First-principles data

HSE06-D3(BJ)//r2SCAN+rVV10 run on model native oxide of Mo: a-MoO3, 4.1 OH nm⁻², reaction O-H* + Ru(tmm)(CO)3 → O-Ru(CO)3(tmm·H)* (Ru(tmm)(CO)3 = tricarbonyl(trimethylenemethane)ruthenium) at a full inhibitor layer of (dimethylamino)trimethylsilane (bound by SiMe3(NMe2) + H* → SiC3H9* + C2H7N; 2.7 per nm²), 1.46 nm² periodic slab model (remark: not checked against measurements; a higher saddle may lie on the way; a surface atom is drawn up, over an unknown barrier; an unconfirmed saddle; one patch of a glass that a learned potential made) finished: transition-state energy referenced to the reactants at infinite separation = 1.25 eV, ΔE‡ (from the adsorbed state) = 1.77 eV, change in transition-state energy on inhibition, inhibited minus uninhibited, most favourable site on each surface = 1.27 eV
rev-vdW-DF2 on r2SCAN+rVV10 geometries run on amorphous Ta2O5, reaction Ta-O + H2 → Ta-H + H-O of one molecule with one Ta-O bond, at one 1.95 Å bond picked as typical, with the attacked Ta bonded to 6 O, and the leaving O to 2 Ta at an angle of 145° to the bond (remark: barely checked against measurements; a learned potential made the glass; other bonds change too; probably about 0.2 eV too low, to judge by coupled cluster on molecules; the search is unsure in glasses with a metal; reducing the cations instead may be far more favourable; the attacked bond doesn't fully break; a higher saddle may lie on the way; the search may have missed a lower form) finished: saddle-point energy (isolated molecule + pristine glass taken as zero) = 1.49 eV, reaction barrier measured from the molecule's most stable state beside the bond = 0.59 eV
rev-vdW-DF2//r2SCAN+rVV10 run on amorphous SiO2 with 4.1 OH/nm², reaction [C2F3O2]* + Hf(NMe2)4 → NMe2* + [C2F3O2]Hf(NMe2)3 (Hf(NMe2)4 = tetrakis(dimethylamido)hafnium) at a full inhibitor layer of CF3COOH (bound by CF3COOH + OH* → C2O2F3* + H2O; 3.4 per nm²), less one molecule per cell,, 1.45 nm² periodic slab model (remark: not checked against measurements; a higher saddle may lie on the way; an unconfirmed saddle; one patch of a glass that a learned potential made; the slab has a lower form) finished: transition-state energy referenced to the reactants at infinite separation = -0.28 eV, ΔE‡ (from the adsorbed state) = 0.31 eV
HSE06-D3(BJ)//r2SCAN+rVV10 run on NH2/NH-terminated amorphous Si3N4 (4.3 NH2/nm², 4.3 NH/nm²), reaction [C4H10N]H* + Hf(NMe2)4 → [C4H10N]Hf(NMe2)3* + HNMe2 (Hf(NMe2)4 = tetrakis(dimethylamido)hafnium) at a full inhibitor layer of butylamine (bound by BuNH2 → C4H11N*; 1.7 per nm²), less one molecule per cell,, 1.16 nm² periodic slab model (remark: not checked against measurements; its edge-sharing tetrahedra may be unusually reactive; one patch of a glass that a learned potential made; the slab has a lower form) finished: transition-state energy referenced to the reactants at infinite separation = -0.66 eV, ΔE‡ (from the adsorbed state) = 0.87 eV, ΔEr for forming the adsorbed products from the non-interacting reactants = -1.51 eV, reaction energy between isolated reactants and isolated products = -0.16 eV
optB88-vdW//r2SCAN+rVV10 run on clean (100) surface of TiN, reaction [C5H7O2]* + RuO4 → [C5H7O2]O2RuO2* at a full inhibitor layer of acetylacetone (enol) (bound by Hacac → C5H7O2* + ½ H2; 3.4 per nm²), 1.78 nm² periodic slab model (remark: not checked against measurements) finished: transition-state energy referenced to the reactants at infinite separation = -0.31 eV, ΔEr for forming the adsorbed products from the non-interacting reactants = -1.56 eV
r2SCAN+rVV10 run on clean W(110), reaction Hf(NMe2)4 → C8H23HfN4* + H* (by C-H scission; Hf(NMe2)4 = tetrakis(dimethylamido)hafnium) at a full inhibitor layer of N,N-dimethylaniline (bound by PhNMe2 → C8H10N* + ½ H2; 2.0 per nm²), 1.48 nm² periodic slab model (remark: not checked against measurements) finished: transition-state energy referenced to the reactants at infinite separation = 0.46 eV, ΔE‡ (from the adsorbed state) = 1.37 eV, change in transition-state energy on inhibition, inhibited minus uninhibited, most favourable site on each surface = 4.08 eV, ΔEr for forming the adsorbed products from the non-interacting reactants = -0.34 eV
r2SCAN+rVV10 run on clean Cu(111), reaction [C2H3O2]* + HfCp(NMe2)3 → NMe2* + [C2H3O2]Hf(C5H5)(NMe2)2* (HfCp(NMe2)3 = (cyclopentadienyl)tris(dimethylamido)hafnium) at a full inhibitor layer of acetic acid (bound by AcOH → C2H3O2* + ½ H2; 6.7 per nm²), 1.48 nm² periodic slab model (remark: not checked against measurements; a surface atom is drawn up, over an unknown barrier; from a constrained structure, not a true saddle) finished: transition-state energy referenced to the reactants at infinite separation = 2.17 eV, ΔE‡ (from the adsorbed state) = 2.73 eV
optB88-vdW//r2SCAN+rVV10 run on clean Ru(0001), reaction RuCpEt(CO)2 → C9H9O2Ru* + H* (by C-H scission; RuCpEt(CO)2 = dicarbonyl(cyclopentadienyl)(ethyl)ruthenium) at a full inhibitor layer of (dimethylamino)trimethylsilane (bound by SiMe3(NMe2) → SiC5H14N* + ½ H2; 1.9 per nm²), 1.57 nm² periodic slab model (remark: not checked against measurements; an unconfirmed saddle; the inhibitors move aside, over an unknown barrier) finished: transition-state energy referenced to the reactants at infinite separation = 0.36 eV, ΔE‡ (from the adsorbed state) = 1.02 eV, change in transition-state energy on inhibition, inhibited minus uninhibited, most favourable site on each surface = 2.58 eV
ωB97M-V//r2SCAN+rVV10 run on amorphous HfO2 with 6.7 OH/nm², reaction O-H* + HfCp2Me2 → O-Hf(C5H5)2Me* + CH4 (HfCp2Me2 = bis(cyclopentadienyl)dimethylhafnium) at a full inhibitor layer of trimethoxy(propyl)silane (bound by Si(nPr)(OMe)3 + H* → SiC5H13O2* + CH4O; 2.5 per nm²), less one molecule per cell,, 1.19 nm² periodic slab model (remark: not checked against measurements; one patch of a glass that a learned potential made) finished: transition-state energy referenced to the reactants at infinite separation = 0.32 eV, ΔE‡ (from the adsorbed state) = 1.51 eV, change in transition-state energy on inhibition, inhibited minus uninhibited, most favourable site on each surface = 0.65 eV, ΔEr for forming the adsorbed products from the non-interacting reactants = -1.79 eV, reaction energy between isolated reactants and isolated products = -1.79 eV
RPBE//r2SCAN+rVV10 run on clean Co(0001), reaction MoCp2H2 → MoH(C5H5)2* + H* (MoCp2H2 = bis(cyclopentadienyl)dihydridomolybdenum), 0.84 nm² periodic slab model (remark: r2SCAN+rVV10 missed its lab check on barriers) finished: transition-state energy referenced to the reactants at infinite separation = 0.65 eV
r2SCAN on r2SCAN+rVV10 geometries run on low-k organosilicate glass (SiCOH) with a 2:3 CH3:Si ratio (Si27C18O45H54 supercell), reaction Si-CH3 + H2S → Si-SH + CH4 of one molecule with one Si-CH3 bond, scission of a representative 1.85 Å bond, with 3 O and 1 C around the attacked silicon and 3 H and 1 Si around the leaving carbon, whose other bonds lie 108°, 112° and 113° from it (remark: barely checked against measurements; the glass is a bond-switching model; probably about 0.2 eV too low, to judge by coupled cluster on molecules) finished: saddle-point energy (isolated molecule + pristine glass taken as zero) = 2.60 eV, reaction barrier measured from the molecule's most stable state beside the bond = 2.64 eV
r2SCAN on r2SCAN+rVV10 geometries run on B/P co-doped amorphous silica (3 B and 2 P per 14 Si, Si28B6P4O75 supercell), reaction P=O + H2O → P(OH)-OH of one molecule with one P=O bond, at one 1.46 Å bond picked for a low product, with the attacked P bonded to 4 O, and the double bond's O to 1 P (remark: barely checked against measurements; the glass is a bond-switching model; probably about 0.2 eV too low, to judge by coupled cluster on molecules) finished: saddle-point energy (isolated molecule + pristine glass taken as zero) = 1.61 eV
rev-vdW-DF2 on r2SCAN+rVV10 geometries run on glassy Si2N2O, reaction Si-O + NH3 → Si-NH2 + H-O of one molecule with one Si-O bond, attack at the Si of one SiO3N1 unit, 1.61 Å bond taken as typical, leaving O shared by 2 Si with a bridging angle of 122° (remark: barely checked against measurements; a learned potential made the glass; probably about 0.2 eV too low, to judge by coupled cluster on molecules; the attacked bond doesn't fully break) finished: saddle-point energy (isolated molecule + pristine glass taken as zero) = 2.88 eV
r2SCAN on r2SCAN+rVV10 geometries run on hydrogenated amorphous silicon carbide (SiC:H) with 42% H (modelled as Si40C44H60), reaction Si-H + NH3 → Si-NH2 + H2 of one molecule with one Si-H bond, at one 1.49 Å bond picked as typical, with the attacked Si bonded to 2 H and 2 C, and the leaving H to 1 Si (remark: barely checked against measurements; the glass is a bond-switching model; probably about 0.2 eV too low, to judge by coupled cluster on molecules) finished: saddle-point energy (isolated molecule + pristine glass taken as zero) = 2.23 eV, reaction barrier measured from the molecule's most stable state beside the bond = 2.05 eV